First-principles data

PtPd7Mn4 [P-1]; DFT (r2SCAN); main component V_zz of the EFG tensor at Pt: 8.21 ×10²¹ V/m²; (V_xx − V_yy)/V_zz at the Pt site: 0.90
AuPt6Mg5 [Immm]; DFT (r2SCAN); main component V_zz of the EFG tensor at Au: -10.7 ×10²¹ V/m²; (V_xx − V_yy)/V_zz at the Au site: 0.18; magnitude of the Au quadrupole coupling constant: 142 MHz; highest pure quadrupole resonance frequency of gold: 71.3 MHz
Rb2HgTiS4 [Fddd]; r²SCAN+rVV10; main component V_zz of the EFG tensor at Hg: -17.2 ×10²¹ V/m²; (V_xx − V_yy)/V_zz at the Hg site: 0.29
InRhCa2Ba [P4/mmm]; DFT (r2SCAN); main component V_zz of the EFG tensor at Ba: 2.18 ×10²¹ V/m²; (V_xx − V_yy)/V_zz at the Ba site: 0.00; magnitude of the Ba quadrupole coupling constant: 12.4 MHz; highest pure quadrupole resonance frequency of barium: 6.22 MHz; main component V_zz of the EFG tensor at Ca: -5.23 ×10²¹ V/m²; (V_xx − V_yy)/V_zz at the Ca site: 0.11
GaIrS3 [P21/m]; r²SCAN+rVV10; main component V_zz of the EFG tensor at Ir: 11.1 ×10²¹ V/m²; (V_xx − V_yy)/V_zz at the Ir site: 0.95; magnitude of the Ir quadrupole coupling constant: 218 MHz; highest pure quadrupole resonance frequency of iridium: 125 MHz
InPtY4Ge4 [C2/m]; DFT (r2SCAN); main component V_zz of the EFG tensor at Pt: 13.4 ×10²¹ V/m²; (V_xx − V_yy)/V_zz at the Pt site: 0.48
PtFe2Sc8 [C2/m]; DFT (r2SCAN); main component V_zz of the EFG tensor at Pt: 43.5 ×10²¹ V/m²; (V_xx − V_yy)/V_zz at the Pt site: 0.44
OsTbB4 [Pbam]; DFT (r2SCAN); main component V_zz of the EFG tensor at Os: 7.10 ×10²¹ V/m²; (V_xx − V_yy)/V_zz at the Os site: 0.47; magnitude of the Os quadrupole coupling constant: 148 MHz; highest pure quadrupole resonance frequency of osmium: 76.5 MHz
Cs2HgF4 [I4/mmm]; DFT (r2SCAN); main component V_zz of the EFG tensor at Hg: -12.0 ×10²¹ V/m²; (V_xx − V_yy)/V_zz at the Hg site: 0.00
IrRu5V4 [C2/m]; DFT (r2SCAN); main component V_zz of the EFG tensor at Ir: -12.4 ×10²¹ V/m²; (V_xx − V_yy)/V_zz at the Ir site: 0.52; magnitude of the Ir quadrupole coupling constant: 244 MHz; highest pure quadrupole resonance frequency of iridium: 128 MHz
Ba8Ag2AuN [P2/m]; DFT (r2SCAN); main component V_zz of the EFG tensor at Ag: 0.89 ×10²¹ V/m²; (V_xx − V_yy)/V_zz at the Ag site: 0.67; main component V_zz of the EFG tensor at Au: 8.51 ×10²¹ V/m²; (V_xx − V_yy)/V_zz at the Au site: 0.50; magnitude of the Au quadrupole coupling constant: 113 MHz; highest pure quadrupole resonance frequency of gold: 58.6 MHz
Pt2Mg8Ge [Immm]; DFT (r2SCAN); main component V_zz of the EFG tensor at Pt: -7.94 ×10²¹ V/m²; (V_xx − V_yy)/V_zz at the Pt site: 0.30
MnHgTeO6 [P312]; r²SCAN+U; main component V_zz of the EFG tensor at Hg: -6.19 ×10²¹ V/m²; (V_xx − V_yy)/V_zz at the Hg site: 0.00; magnitude of the Hg quadrupole coupling constant: 58.0 MHz; highest pure quadrupole resonance frequency of mercury: 29.0 MHz; main component V_zz of the EFG tensor at Mn: 1.02 ×10²¹ V/m²
AuCuCa [P-6m2]; DFT (r2SCAN); main component V_zz of the EFG tensor at Au: 23.4 ×10²¹ V/m²; (V_xx − V_yy)/V_zz at the Au site: 0.00; magnitude of the Au quadrupole coupling constant: 309 MHz; highest pure quadrupole resonance frequency of gold: 154 MHz
AuCuSrSi2 [I-4m2]; DFT (r2SCAN); main component V_zz of the EFG tensor at Si: -1.05 ×10²¹ V/m²
Pd12Ag3Au [P4/mmm]; DFT (r2SCAN); main component V_zz of the EFG tensor at Au: -0.29 ×10²¹ V/m²; (V_xx − V_yy)/V_zz at the Au site: 0.00; magnitude of the Au quadrupole coupling constant: 3.90 MHz; highest pure quadrupole resonance frequency of gold: 1.95 MHz
PdIrCo2 [P4/mmm]; DFT (r2SCAN); main component V_zz of the EFG tensor at Ir: 2.44 ×10²¹ V/m²; (V_xx − V_yy)/V_zz at the Ir site: 0.00
Na2Bi5AuO11 [P4/mbm]; DFT (r2SCAN); main component V_zz of the EFG tensor at Au: 31.1 ×10²¹ V/m²; (V_xx − V_yy)/V_zz at the Au site: 0.00
PtFeV2 [P4/mmm]; DFT (r2SCAN); main component V_zz of the EFG tensor at Pt: -6.14 ×10²¹ V/m²; (V_xx − V_yy)/V_zz at the Pt site: 0.00
ZnPd2IrSc4 [R-3m]; DFT (r2SCAN); main component V_zz of the EFG tensor at Ir: 2.26 ×10²¹ V/m²; (V_xx − V_yy)/V_zz at the Ir site: 0.00; magnitude of the Ir quadrupole coupling constant: 44.5 MHz; highest pure quadrupole resonance frequency of iridium: 22.3 MHz
CsLaHgTe3 [Cmcm]; r²SCAN+rVV10; main component V_zz of the EFG tensor at Hg: -14.7 ×10²¹ V/m²; (V_xx − V_yy)/V_zz at the Hg site: 0.36; magnitude of the Hg quadrupole coupling constant: 138 MHz; highest pure quadrupole resonance frequency of mercury: 70.5 MHz
Ir2Ca3As4 [C2/m]; DFT (r2SCAN); main component V_zz of the EFG tensor at Ir: 7.12 ×10²¹ V/m²; (V_xx − V_yy)/V_zz at the Ir site: 0.70; magnitude of the Ir quadrupole coupling constant: 140 MHz; highest pure quadrupole resonance frequency of iridium: 75.6 MHz
VNiPt2 [Pmmn]; DFT (r2SCAN); main component V_zz of the EFG tensor at Pt: -5.55 ×10²¹ V/m²; (V_xx − V_yy)/V_zz at the Pt site: 0.48
AgHgSI [P212121]; r²SCAN+rVV10; main component V_zz of the EFG tensor at Hg: -64.5 ×10²¹ V/m²; (V_xx − V_yy)/V_zz at the Hg site: 0.04; magnitude of the Hg quadrupole coupling constant: 603 MHz; highest pure quadrupole resonance frequency of mercury: 302 MHz
Pt4IrNb5 [P4/mmm]; DFT (r2SCAN); main component V_zz of the EFG tensor at Ir: 2.66 ×10²¹ V/m²; (V_xx − V_yy)/V_zz at the Ir site: 0.00; magnitude of the Ir quadrupole coupling constant: 52.5 MHz; highest pure quadrupole resonance frequency of iridium: 26.2 MHz
RhIr2Zn3Ga3 [P-62m]; DFT (r2SCAN); main component V_zz of the EFG tensor at Ir: -8.51 ×10²¹ V/m²; (V_xx − V_yy)/V_zz at the Ir site: 0.00; magnitude of the Ir quadrupole coupling constant: 168 MHz; highest pure quadrupole resonance frequency of iridium: 83.9 MHz
NpLi2K2S4 [C2/m]; DFT (r2SCAN); main component V_zz of the EFG tensor at K: -0.66 ×10²¹ V/m²; (V_xx − V_yy)/V_zz at the K site: 0.22; magnitude of the K quadrupole coupling constant: 0.961 MHz; highest pure quadrupole resonance frequency of potassium: 0.484 MHz; main component V_zz of the EFG tensor at Li: -0.039 ×10²¹ V/m²; (V_xx − V_yy)/V_zz at the Li site: 0.42
AuCuMnCr [I-4m2]; DFT (r2SCAN); main component V_zz of the EFG tensor at Au: -3.40 ×10²¹ V/m²; (V_xx − V_yy)/V_zz at the Au site: 0.00; magnitude of the Au quadrupole coupling constant: 45.0 MHz; highest pure quadrupole resonance frequency of gold: 22.5 MHz
Sn3AuSe2 [I4/mmm]; r²SCAN+rVV10; main component V_zz of the EFG tensor at Au: -6.20 ×10²¹ V/m²; (V_xx − V_yy)/V_zz at the Au site: 0.00; magnitude of the Au quadrupole coupling constant: 82.0 MHz; highest pure quadrupole resonance frequency of gold: 41.0 MHz
HgCu2SiTe2Se2 [C2]; r²SCAN+rVV10; main component V_zz of the EFG tensor at Hg: 11.7 ×10²¹ V/m²; (V_xx − V_yy)/V_zz at the Hg site: 0.30
Ga4PtRhSc2 [Amm2]; DFT (r2SCAN); main component V_zz of the EFG tensor at Pt: 15.0 ×10²¹ V/m²; (V_xx − V_yy)/V_zz at the Pt site: 0.05
La6Ir2PtAu3 [C2/m]; DFT (r2SCAN); main component V_zz of the EFG tensor at Ir: -5.52 ×10²¹ V/m²; (V_xx − V_yy)/V_zz at the Ir site: 0.15; magnitude of the Ir quadrupole coupling constant: 109 MHz; highest pure quadrupole resonance frequency of iridium: 54.7 MHz; main component V_zz of the EFG tensor at Pt: -5.34 ×10²¹ V/m²; (V_xx − V_yy)/V_zz at the Pt site: 0.28